{"formula": "hexagonal MoN₂Zr", "sg": "P-6m2", "xc": "DFT-PBE", "density of states within about 0.2 eV of the Fermi energy [states/eV per atom]": 0.257, "average Fermi velocity [10⁵ m/s]": 2.381}
{"formula": "GeHf2O6", "sg": "C2", "xc": "DFT-PBEsol", "electron band mass [m₀]": 0.57}
{"formula": "rock salt tin monophosphide", "case": "Si replacing P, 1 out of 16", "xc": "DFT-PBE", "density of states within about 0.4 eV of the Fermi energy [states/eV per atom]": 0.328}
{"formula": "orthorhombic MnTe₂Zn", "sg": "Pnnm", "case": "(001) facet, 4.2-Å-thick slab", "xc": "DFT (LDA)", "magnetic moment [μB/atom]": 1.19}
{"formula": "tetragonal Co₂Sn₂Th", "sg": "P4/nmm", "case": "(100) facet, 6.6-Å-thick slab", "xc": "DFT-PBEsol", "work function [eV]": 4.15}
{"formula": "Ga2AlAs3", "sg": "P3m1", "case": "(11-20) surface, 6.1 Å film", "xc": "DFT-r2SCAN", "remark": "doubtful: it includes the strain energy of another functional's geometry", "surface energy σ [J m⁻²]": 0.81}
{"formula": "L12 Pt₃V", "case": "(111) facet, 8.9-Å-thick slab", "xc": "DFT-PBEsol", "density of states within about 0.2 eV of the Fermi energy [states/eV per atom]": 1.169, "spin polarization near E_F [%]": 58.15, "largest local spin magnetic moment μ_spin [Bohr magnetons]": 1.098}
{"formula": "Mg3NF3", "sg": "Pm-3m", "case": "neutral N interstitial, 28-atom cell", "xc": "AM05", "computed largest energy gap near the Fermi level [eV]": 2.035, "computed occupied-unoccupied gap [eV]": 0.000}
{"formula": "tetragonal Co₃NiSi₈", "sg": "I4/mmm", "xc": "DFT (LDA)", "density of states within about 0.4 eV of the Fermi energy [states/eV per atom]": 0.279}
{"formula": "GeIn₂Te₄", "case": "neutral Ge vacancy defect in a sheet, relative to the pure elements, supercell of 28 atoms", "xc": "DFT (LDA)", "remark": "doubtful: it includes the strain energy of another functional's geometry", "E_f [eV]": 1.00}
{"formula": "diamond-cubic Ge", "sg": "Fd-3m", "case": "neutral Ge vacancy, 32-atom cell, from the pure elements", "xc": "DFT-PBE", "E_f [eV]": 2.59, "lab value": "Ge (Fd-3m): vacancy formation energy 2 eV (quenching)"}
{"formula": "orthorhombic zirconium diarsenide", "sg": "Pnma", "case": "(001) facet, 13.7-Å-thick slab", "xc": "PET-OMat-S (machine-learned potential)", "surface energy σ [J m⁻²]": 1.17}